CdS (space group P63mc) (wurtzite structure, in tension along [0001], other stresses relaxed) was studied in r2SCAN meta-GGA, where its stiffness of the softest long-wavelength acoustic mode at a tensile strain of 16.9% equals 7.4 GPa.